{"compound": "a-SiO₂ terminated by OH at an areal density of 4.1 nm⁻²", "system": "band of the symmetric Si-O stretch of O bonded to two Si (mixed with the rock of CH3 bonded to Si; motion of the slab's own bonds; 2 modes per cell) at the reacting site after the step O-H* + O-SiMe2(NMe2)* → (O)2SiMe2* + HNMe2 (earlier: SiMe2(NMe2)2 binds at O-H and loses NMe2 as HNMe2), 1.5 nm² cell", "method": "r2SCAN+rVV10", "remark": "one small patch, and a learned potential made the glass; the product may have lower forms", "average length of the bonds undergoing the stretching vibration [Å]": 1.653, "Cartesian spring constant between the bonded atoms along the internuclear axis [eV/Å²]": 21.8}
{"compound": "(110)-oriented silicon with hydrogen surface termination outside the reaction site", "system": "band of the Si-H stretch of SiH bonded to Ge and two Si (one mode per cell) beside the reacting site before the step PH3(g) → PH2* + H* (at two bonded surface atoms (bare Ge and bare Ge)), 1.3 nm² cell", "method": "r2SCAN+rVV10", "average length of the bonds undergoing the stretching vibration [Å]": 1.497, "Cartesian spring constant between the bonded atoms along the internuclear axis [eV/Å²]": 15.6}